Simulation summary

When GaSnGeP in No. 160 is calculated with HSE06, the calculated band gap is 0.16 eV. We ran HSE06 on GeIBr in P3m1 and found that its calculated band gap is 2.81 eV. When RbReSiN4 in No. 173 is calculated with HSE06, the calculated band gap is 3.03 eV. We ran DD-r²SCANH with spin-orbit coupling on scandium oxyiodide in No. 129 and found that its calculated band gap is 3.54 eV. We ran r²SCAN on intermetallic CaAu5 in No. 216 and found that its calculated band gap is 0.00 eV. In the lab, it shows a band gap of 0 eV (AuBe5 type, a metal, no gap). We ran HSE06 on Hg3(SO4)S2 in No. 160 and found that its calculated band gap is 3.60 eV. We ran r²SCAN+rVV10 on scandium aluminate in No. 161 and found that its calculated band gap is 5.26 eV. When thallium tetrachloroaurate in No. 15 (start: r²SCAN) is calculated with GW (G0W0@r²SCAN), the calculated band gap is 3.02 eV. We ran r²SCAN+rVV10 on KNbSeBr4 in C2 and found that its calculated band gap is 1.73 eV. We ran r²SCAN+rVV10 on CsGeVO4 in No. 156 and found that its calculated band gap is 2.85 eV. We ran HSE06 on KCl2F in No. 160 and found that its calculated band gap is 4.34 eV. We ran HSE06 on the calcium tin telluride Ca3SnTe4 in No. 139 and found that its calculated band gap is 1.17 eV.